First-principles data

| compound | functional | remark | d_max(C-C) within the adsorbate [Å] | largest C-O bond length inside the adsorbate [Å] | d_O–Si of the adsorbed species [Å] | d_Si–I of the adsorbed species [Å] |
|---|---|---|---|---|---|---|
| SiIOC(CH3)(CHC(CH3)(O)) adsorbed on Co/Si-terminated CoSi(100) | rev-vdW-DF2 | close to its periodic image, so may depend on the cell's size | 1.50 | 1.40 | 1.72 | 2.87 |